Simulation summary

Within r²SCAN, Cd3Zn4S7 in R3m, rhombohedral is found to have a hole effective mass (harmonic mean over directions) of 0.545 mₑ.